Computed values

| crystal | symmetry | method | remark | magnetic moment [Bohr magnetons per atom] |
|---|---|---|---|---|
| Ni3Sc4Sn4 | No. 146 | DFT-r2SCAN | - | 0.0 |
| ordered Sr0.25Ca0.75O | No. 166 | DFT-r2SCAN | - | 0.0 |
| NdTb3Zn2 | No. 11 | DFT-r2SCAN | 4f moments left out | 0.0 |
| Co3Ga2Ge2 | No. 71 | DFT-r2SCAN | - | 0.2 |